{"formula": "2H-copper scandium oxide", "case": "temperature: 300", "xc": "r²SCAN+U", "average lattice thermal conductivity of the isotopically pure crystal at room temperature (BTE, r2SCAN+U) [W/mK]": 27.45, "four-phonon contribution to the total scattering rate of heat-carrying phonons at room temperature (BTE, r2SCAN+U) [%]": 12.7, "thermal-conductivity-weighted median phonon mean free path Λ50 at room temperature (Boltzmann transport, r2SCAN with Hubbard U) [nm]": 86.9}